Computed values

Compound & Space group & Theory & Remark & Formation energy [eV per atom] \\
\hline
Ta$_{4}$Mo$_{3}$Ir & Pmmm & TPSS & doubtful: it includes the strain energy of another functional's geometry & -0.32 \\
Li$_{4}$Si$_{2}$Se$_{5}$S & Cm & DFT-LDA & - & -0.95 \\
ZrMnGe & I4/mmm & HSE & doubtful: it includes the strain energy of another functional's geometry & -0.64 \\
Hf$_{3}$AuCu$_{2}$Zn$_{3}$ & P-62m & r2SCAN+SOC & doubtful: it includes the strain energy of another functional's geometry & -0.32 \\
Fr$_{6}$Rb$_{2}$Cu$_{5}$Ag$_{3}$ & Fmmm & GGA-PBEsol & - & 0.50 \\
VMn$_{5}$Ga$_{4}$ & P4/mmm & PET-OMat-S (machine-learned potential) & - & -0.14 \\
AuRb₃KBr₂Cl & Pm & GGA-PBEsol & - & -1.42 \\
Ti3MoRu2 & P4/mmm & GGA-PBEsol & - & -0.53 \\
Ti$_{5}$Mo & P-1 & HSE & doubtful: it includes the strain energy of another functional's geometry & -0.01 \\
CoPt$_{2}$Cu & R-3m & BEEF-vdW & doubtful: it includes the strain energy of another functional's geometry & -0.06 \\
Sc$_{4}$GaN$_{5}$ & Immm & SCAN+rVV10 & doubtful: it includes the strain energy of another functional's geometry & -1.83 \\
Rb$_{2}$Au$_{6}$SnSi & R3m & TM & - & -0.13 \\
Ta$_{6}$RhSb & P-4m2 & SevenNet-l3i5 (machine-learned potential) & - & -0.18 \\
CrTiCN & P4mm & GGA-PBEsol & - & -0.82 \\
Sr2ZnPAs & Cmc21 & PET-OMat-S (machine-learned potential) & - & -0.96 \\
LiAuS$_{2}$ & C2/m & PET-OMat-S (machine-learned potential) & - & -0.52 \\